Simulation summary

Crystal & Symmetry & Case & Functional & Remark & Formation energy per atom [eV/atom] \\
\hline
trigonal tantalum niobium vanadium carbide (Ta$_2$NbVC$_2$) & P3m1, #156 & (2,2) superlattice & DFT (PBE) & - & -0.56 \\
TaPbS2 & P63/mmc & - & SCAN & doubtful: it includes the strain energy of another functional's geometry & -0.97 \\
monoclinic copper silver aluminum selenide (CuAgAl$_2$Se$_4$) & Pc, #7 & (2,2) superlattice & DFT-LDA & doubtful: it includes the strain energy of another functional's geometry & -0.56 \\
GeBiSbSe$_4$ & - & 2D slab & DFT-LDA & doubtful: it includes the strain energy of another functional's geometry & -0.21 \\
tetragonal Al$_2$GaTiSb$_2$As$_2$ & P$\bar{4}$m2, #115 & (2,2) superlattice & DFT (PBE) & - & -0.21 \\
tetragonal IrPd intermetallic & P4/mmm, #123 & (1,1) superlattice & DFT (PBE) & doubtful: it includes the strain energy of another functional's geometry & 0.21 \\
cubic lanthanum gallium oxide (LaGaO$_3$) & Pm$\bar{3}$m, #221 & - & SevenNet-l3i5 (machine-learned potential) & - & -2.62 \\
monoclinic AgCuNiSn intermetallic & Pm, #6 & (2,2) superlattice & MACE-MPA-0 (machine-learned potential) & - & 0.04 \\